We ran transition-state theory on r²SCAN+rVV10 on the reaction Si-O + CH3OH → Si-OCH3 + H-O of one molecule with one Si-O bond in amorphous SiOCN (hydrogen content 11 at.%, cell composition Si₄₀O₄₀N₁₈C₁₀H₁₄) (at a typical Si–O–Si linkage of 130°, breaking bond 1.62 Å, target Si bonded to 2 O and 2 N, leaving O to 2 Si) (remark: not checked against measurements; the glass is a bond-switching model; no tunnelling or back reaction) and found that its log10 of the prefactor in s⁻¹ (including the zero-point term, 25 °C) is 13.9, its log10 of the rate constant in s⁻¹ (once the molecule is beside the bond, 400 °C) is -6.9, its log10 of the rate per bond in s⁻¹ (in equilibrium with the gas at 1 bar, 400 °C) is -15.2, its log10 of the prefactor in s⁻¹ (including the zero-point term, 400 °C) is 13.2, its log10 of the rate constant in s⁻¹ (once the molecule is beside the bond, 900 °C) is 1.4 and its log10 of the rate per bond in s⁻¹ (in equilibrium with the gas at 1 bar, 900 °C) is -7.1.